Simulation summary

compound & symmetry & method & shear modulus [GPa] & Young modulus [GPa] \\
\hline
TiOS & P213 & r²SCAN+rVV10 & 66 & 175 \\